Calculated properties

Formula  System  Theory  Remark  Reaction energy from the separated reactants to the separated products [eV]
monoclinic HfO2(001) after amination to coverages of 3.8 nm⁻² bridging NH2 and 3.8 nm⁻² bridging OH  reaction N-H* + HfCl4 → N-HfCl3* + HCl at a full inhibitor layer of butanethiol (bound by BuSH + NH2* → C4H9S* + NH3; 3.8 per nm²), less one molecule per cell,, A = 1.06 nm² per cell  optB88-vdW//r²SCAN+rVV10  not checked against measurements; the slab has a lower form  -0.12